Simulation summary

SCAN run on ullmannite-type IrSbSe finished: atomic volume = 19.8 A^3/atom